Simulation summary

Within ωB97M-V//ωB97X-D3(BJ), gaseous Rh(Me-amd)(CO)⁻ (anion of: carbonyl(N,N'-dimethylacetamidinato)rhodium) is found to have a ground state multiplicity M of 2. polar orthorhombic (Pca21) ZrO2 with Ba on 3.12% of the cation sites and compensating vacancies on 1.56% of the O sites (clamped to the polar phase's (001) plane at -2% biaxial strain, in its own lowest orientation, one quasi-random Zr31BaO63 cell) was studied in r2SCAN+rVV10, where its average Bader charge of Ba equals 1.53 e, its average Bader charge of Zr equals 2.68 e and its average Bader charge of O equals -1.34 e. Within r²SCAN, F on O's site in amorphous In-Ga-Zn oxide (In:Ga:Zn = 10:1:1) (at an O site originally bonded to In at 2.11 Å, In at 2.18 Å, In at 2.20 Å, In at 2.44 Å) (remark: a learned potential made the glass; not checked against measurements; one site in one model) is found to have an energy of reaction of ½F$_2$ with the oxygen vacancy of charge 0 to give a filled site of charge +1 (Fermi level at the bottom of the conduction band, negative if energetically favourable) of -5.27 eV and an energy of reaction of ½F$_2$ with the oxygen vacancy of charge +2 to give a filled site of charge +1 (Fermi level at the bottom of the conduction band, negative if energetically favourable) of -4.36 eV. [NbO(C$_6$H$_5$O$_2$)(OH)$_2$(H$_2$O)](aq) (distorted octahedral, singlet, ligand bound by 1 phenolic O and 1 phenolic OH, protonated at coordinated phenolic O; ligand, in any protonation state: catecholate) was studied in B3LYP-D4/C-PCM with no outer waters, where its highest harmonic frequency equals 3821 cm^-1. Within LC-ωPBE-D3(BJ)/SMD//B3LYP-D4 with no outer waters, the aqueous equilibrium [Co(H2O)6]²⁺ + C2H2N3⁻ ⇌ [Co(C2H2N3)(H2O)5]⁺ + H2O (ligand, in any protonation state: 1,2,3-triazole) (remark: the same calculation in ωB97M-V/SMD missed its lab check; the method's mean absolute error on like measurements is 8.8 log units) is found to have a log K for binding at 25 °C of 10.3. the reaction Ni(tmeda)Cl2* → NiCl2* + tmeda* on Ni-terminated δ-Ni2Si(100) (axes b < a < c) (tmeda: tetramethylethylenediamine) was studied in rev-vdW-DF2 (remark: this method missed its lab check; the path may rise further; only an estimate, as no saddle converged), where its activation energy (E$_a$) relative to the adsorbed reactant state equals 0.23 eV and its energy of the activated complex relative to the reactant in the gas phase equals -2.36 eV. The removal of one surface atom as SiF(g) on Si(100)-(2×1), with one H on each dimer atom, after replacing 5.1 H per nm² by F (1.18 nm² cell) was studied in HSE06//r2SCAN+rVV10 (remark: not checked against measurements; an upper bound), where its lowest removal energy found among the sites, with any ligands supplied by the surface equals 6.01 eV. Within optB88-vdW//rev-vdW-DF2, CH$_3$NH* → CH$_3$N* + H* on the Si-terminated tetragonal MoSi$_2$(112) surface (remark: the same calculation in rev-vdW-DF2 missed its lab check) is found to have an activation energy (E$_a$) relative to the adsorbed reactant state of 1.64 eV. gaseous ScCp2 (name: bis(cyclopentadienyl)scandium) was studied in ωB97X-D3(BJ), where its zero-point vibrational energy equals 4.551 eV. An F atom (bonded to C; F-C 1.37 Å; one of 4 alike) of intact adsorbed hexafluorobutadiene on bare CoSi2(111), ending in a Si-Co-Si trilayer (coverage 0.91 per nm²) was studied in r2SCAN ΔSCF on r2SCAN+rVV10 geometries (remark: not checked against measurements; at best metastable, as a reacted form is lower), where its F 1s BE shift (adsorbate-free surface's work function added, ref. C-bound F in C$_4$F$_6$ gas, 1.31 Å from its non-H neighbor) equals -3.61 eV, its initial-state part of the F 1s shift (relative to F bonded to C in gaseous C4F6, 1.31 Å from its heavy neighbour, after adding the adsorbate-free surface's work function) equals -1.22 eV and its final-state (screening) part of the F 1s shift (relative to F bonded to C in gaseous C4F6, 1.31 Å from its heavy neighbour, after adding the adsorbate-free surface's work function) equals -2.39 eV. Within r2SCAN with half a core hole, an O atom (neighbours Zn at 2.01 Å (which has 4 O), Zn at 2.08 Å (5 O), Zn at 2.11 Å (4 O), In at 2.23 Å (6 O)) in amorphous In-Ga-Zn oxide (In:Ga:Zn = 1:3:6) (defect-free, quenched sample 2, 1 eV broadening, energy scale calibrated to ZnO's measured peak) (remark: not checked against measurements; a learned potential made the glass) is found to have a cross section at the 1st of 2 maxima in the O K-edge NEXAFS spectrum of 1.17 Mb and an O K-edge absorption cross section at the 2nd of 2 peaks of 0.94 Mb. the transition state of the gas-phase ligand exchange Ni(CH2CHCH2)Cp + AlH3 → NiH(CH2CHCH2) + AlH2Cp (step 1 of 2 along the singlet reaction coordinate) was studied in ωB97X-D3(BJ), where its imaginary frequency magnitude equals 226 cm^-1, its internuclear distance R(Ni–Al) of the additional bond between the two reactant fragments equals 2.80 Å, its MBO of the extra Ni–Al bond between the two reactants equals 0.16 and its overall charge on the first reactant's atoms by Hirshfeld (stockholder) partitioning equals 0.26 e. HCOOH adsorbed on the hydroxylated bixbyite Y$_2$O$_3$ (111) surface (3.1 bridging OH nm⁻²) (coverage 0.52 per nm², reacted: split into CHO2 (on Y) and H (on O), 1 O-H bond opened) was studied in HSE06-D3//r2SCAN+rVV10 (remark: not checked against measurements; other products may be lower), where its E$_{ads}$ for reactive adsorption from the gas phase (negative if exothermic) equals -2.76 eV. Within ωB97M-V//ωB97X-D3(BJ), the gas-phase protolysis Ir(EtCp)(chd) + HI → Ir(chd)I + EtCpH (EtCpH: 1-ethylcyclopentadiene, chd: 1,3-cyclohexadiene) (remark: this method missed its lab check on activation energies; the saddle lies below the separated products) is found to have a ΔH‡ (298 K, singlet path, vs. separated reactants) of 80.4 kJ mol⁻¹. an O vacancy holding one H in amorphous In-Ga oxide (In:Ga = 1:5) (mean over sites) was studied in HSE06 (remark: a learned potential made the glass; not checked against measurements; the RPA puts such levels lower in energy; some of its traps are shallow in r2SCAN, and may ionise in a larger cell), where its E$_{CBM}$ - E(+1/−1) equals -0.35 eV and its (+1/-1) charge transition level below the conduction band minimum, after any downhill hop in each charge state equals -0.46 eV. Within ωB97M(2)//PBE0-D3(BJ), the gas-phase reaction ZnMe(acac) → Zn(acac) + Me (acac: acetylacetonato) (remark: the same calculation in ωB97M-V missed its lab check) is found to have a BDE at 298 K of 313.3 kJ mol⁻¹. An O atom (in C2CoNO3; bonded to N) of reacted Co(CO)3(NO) (split into C2CoNO3 (on Rh) and CO (on Rh)) on bare Rh(111) slab (at a coverage of 1.01/nm²) was studied in r2SCAN ΔSCF on r2SCAN+rVV10 geometries (remark: not checked against measurements; other products may be lower; a charge-transfer final state, so the main line may lie higher), where its O 1s binding energy shift relative to O bonded to N in gas-phase Co(CO)$_3$(NO) (work function of the adsorbate-free surface added) equals -2.85 eV and its screening term in ΔE$_B$(O 1s) relative to N-bound O in Co(CO)$_3$(NO)(g), with the adsorbate-free work function φ added to the Fermi-referenced E$_B$ equals -2.92 eV. An As$_{Hf}$ center in monoclinic hafnium oxide (space group P2$_1$/c) (charge 0, spin 1/2, about C1 symmetry, nucleus: As with 3 O at 1.79 to 1.81 Å, part of the defect and with the most spin) was studied in DD-PBE0 on HSE06 geometries (remark: this charge is never the stable one; the isotropic part lacks core polarization), where its ⁷⁵As isotropic hyperfine coupling constant a$_{iso}$ equals 5003 MHz and its ⁷⁵As anisotropic hyperfine constant b (A∥ = a + 2b) equals 85.5 MHz. Within HSE06 ΔSCF on r2SCAN+rVV10 geometries, a surface N atom (bonded to 2 H and Si, and to Zn of the adsorbate; level with the adsorbate-free surface's top heavy atom) beside intact adsorbed ZnEt2 on (0001)-oriented β-Si$_3$N$_4$ with surface concentrations of 6.0 × 10¹⁴ NH$_2$/cm² and 6.0 × 10¹⁴ NH/cm² (at a coverage of 0.67/nm²) (remark: its lab check passed, but had no case like this) is found to have a N 1s core ionization energy (relative to the vacuum level of the surface with no adsorbate, calibrated using one experimental peak) of 402.39 eV and a N 1s core-level shift with respect to the substrate line of 1.96 eV. Within r2SCAN with half a core hole, an O atom (neighbours Ga at 1.86 Å (which has 4 O), Zn at 1.99 Å (4 O), In at 2.14 Å (6 O); 2.71 Å from the defect) at an O vacancy (charge 0; the missing O was bonded to 3 In and 1 Zn; nearest metals In at 1.5 Å, In at 2.0 Å, In at 2.4 Å, Zn at 2.5 Å and Zn at 3.1 Å) in amorphous InGaZnO4 (1 eV broadening, energy scale calibrated to ZnO's measured peak) (remark: such values missed their lab check; a learned potential made the glass) is found to have an O K-edge absorption onset at a cross section of 0.25 Mb of 531.33 eV, a centroid energy of the O K-edge absorption spectrum between 528 and 548 eV of 538.67 eV, an energy position of peak 1 of 3 in the O K-edge X-ray absorption near-edge structure of 534.4 eV, an O K-edge absorption peak energy (2nd of 3 peaks) of 538.1 eV and an E$_{peak}$ (O K-edge absorption, peak 3 of 3) of 547.3 eV. A Ga atom (with a share of the trapped electrons; neighbours O at 1.86, 1.87 and 1.89 Å; nearest metal Ga at 2.40 Å; 2.95 Å from the defect) at interstitial H (charge -1; as a hydroxyl; nearest metals Zn at 2.6 Å, In at 2.6 Å, In at 2.7 Å, Ga at 3.0 Å and Ga at 3.1 Å) in amorphous oxide with a metal composition of In:Ga:Zn = 1:3:2 was studied in HSE06 ΔSCF on r2SCAN geometries (remark: not checked against measurements; a learned potential made the glass; metals trap two of the electrons, and in HSE06 such forms are almost never as stable as charge +1; without the cell's charged background, about 0.2 eV higher per unit of positive charge), where its Ga 2p core-level shift (CLS) from the mean Ga binding energy in the pristine film equals -0.65 eV. Within transition-state theory with Eckart tunneling on ωB97M-V//ωB97X-D3(BJ) (ωB97X-V for some structures), the gas-phase reaction MoOCl4 + cyclo[CH2SiH2CH2SiH2] → MoO(CH2SiH2CH2SiH2Cl)Cl3 (second reactant: a molecular model of a carbosilane ring of two Si; surface modeled: a low-k organosilicate) (remark: not checked against measurements) is found to have a log₁₀[k$_∞$(100 °C)/(cm³ molec⁻¹ s⁻¹)] of -30.4, a log₁₀[k$_∞$(200 °C)/(cm³ molec⁻¹ s⁻¹)] of -27.1, a log₁₀[k$_∞$(300 °C)/(cm³ molec⁻¹ s⁻¹)] of -25.0 and a log₁₀[k$_∞$(400 °C)/(cm³ molec⁻¹ s⁻¹)] of -23.4. the reaction of the SiO$_2$ model cluster Si(OH)F$_2$-OSiH$_3$ with HF$_2$⁻ and NH$_4$⁺ in water that breaks the Si–O bond (3 more waters included explicitly, 1 mol dm⁻³ etchant with its components already associated, proceeds associatively) was studied in LC-ωPBE-D3(BJ)/SMD//B3LYP-D4 (remark: this method missed its lab check), where its ΔG of adduct intermediate IM4 with respect to the separate reactants at 25 °C equals 7.1 kJ mol⁻¹, its ΔG(TS5, Si-O breaking) at 25 °C relative to separated reactants equals 12.1 kJ mol⁻¹ and its ΔG$_{PC}$ relative to isolated reactants (T = 25 °C) equals -5.8 kJ mol⁻¹. the gas-phase dissociative electron attachment e⁻ + CrO2HEt → CrO2H + C2H5⁻ was studied in ωB97M-V//ωB97X-D3(BJ) (remark: not checked against measurements; unsure, as CCSD(T) disagrees; the double hybrid and the other functionals disagree), where its thermodynamic threshold (T = 0 K) equals 2.44 eV. Within r2SCAN+rVV10, a Si dangling bond (backed by two Si and one Ge, a centre of the Pb family) near the interface of SiO$_2$ on Si$_{0.75}$Ge$_{0.25}$(001) strained to the silicon lattice (0.9 Å into the Si0.75Ge0.25 from interface 1, total charge 0, reaction: Si-H + HF → Si-F + H2) (remark: one path at one site in one model; the products have a lower arrangement; not checked against measurements) is found to have an energy of the transition state relative to the final state of 1.98 eV and a reaction energy ΔE$_r$ (E$_{FS}$ − E$_{IS}$) of -0.46 eV. the gas-phase dissociative ionization e⁻ + AlHMe → AlH + CH3⁺ + 2 e⁻ was studied in ωB97M-V//ωB97X-D3(BJ) (remark: not checked against measurements), where its thermodynamic threshold (T = 0 K) equals 11.57 eV. A C atom (bonded to H, 2 C and Ru, and to 3 Ru of the surface) of intact adsorbed Ru(EtCp)2 on bare Ru(0001) (coverage 0.99 per nm²) was studied in RPBE ΔSCF on r2SCAN+rVV10 geometries (remark: its lab check passed, but had no case like this; at best metastable, as a reacted form is lower), where its BE(C 1s) relative to the Fermi edge with single-line experimental calibration equals 285.63 eV. Within PBE0-D3(BJ)/SMD//B3LYP-D4 with 12 explicit outer waters, the conversion of [TaO(OH)$_3$(H$_2$O)$_2$] to [Ta(C$_2$H$_3$O$_2$)(OH)$_4$(H$_2$O)] in water with uptake of C$_2$H$_4$O$_2$ and release of H$_2$O (ligand, in any protonation state: acetate) (remark: not checked against measurements, and ωB97M-V/SMD's mean absolute error on binding constants is 1.8 log units) is found to have a decadic logarithm of K$_{eq}$ at 25 °C of 3.0. the aqueous cleavage of the Sb-O bond of Sb(OH)2-OSb(OH)2 (a cluster model of the native oxide of a III-V compound of Sb) by water (associative reaction in pure water with 3 more waters included explicitly) was studied in LC-ωPBE-D3(BJ)/SMD//B3LYP-D4 (remark: this method missed its lab check; no saddle was found, so a constrained structure stands in for it), where its G(TS4) − G(separated reactants) for Sb-O cleavage at 25 °C equals 26.4 kJ mol⁻¹. The H–vacancy complex in cubic aluminum (space group Fm$\bar{3}$m) (H in 3-fold Al coordination) was studied in r2SCAN+rVV10 on rescaled r2SCAN geometries, where its E$_b$ of interstitial H to the vacancy (no ZPE, E$_b$ > 0 for attraction) equals 0.46 eV and its vacancy trap binding energy for the hydrogen interstitial (attraction positive, r2SCAN ZPVE included) equals 0.47 eV. Mn at the Σ13 (431)[-111] symmetric tilt grain boundary in fcc Cu (substituting for Cu 1.6 Å from the boundary plane, one solute atom per 0.98 nm²) was studied in r²SCAN (remark: this method missed its lab check), where its solute binding energy relative to a substitutional site in bulk Cu, negative if bound equals -0.25 eV. Within LC-ωPBE-D3(BJ)/SMD//B3LYP-D4, Ge–O bond cleavage in GeH$_2$(GeH$_3$)–OH (germanium cluster model) by HCl in aqueous solution (3 more waters included explicitly, 1 mol dm⁻³ etchant with its components already associated, proceeds associatively) (remark: this method missed its lab check; no saddle was found, so a constrained structure stands in for it; in ωB97M-V/SMD it lies below a neighboring minimum, so is no barrier from that side) is found to have a G$_{rel}$(TS2) at 25 °C (Ge–O bond rupture, isolated reactants = 0) of -7.1 kJ mol⁻¹.